With self-consistent phonons (a learned potential corrected by PBEsol, on DFT's structure as the potential relaxed it when warm), we obtain for DyHS in P-6m2, No. 187 a SCPH phonon free energy at 300 K using a machine-learned potential corrected to PBEsol of 60.1 meV atom⁻¹, an atomic volume at 300 K from SCPH with a PBEsol-corrected machine-learning potential of 14.71 Å³ per atom and a degree of anharmonicity at 300 K from SCPH with a PBEsol-corrected machine-learning potential of 0.27.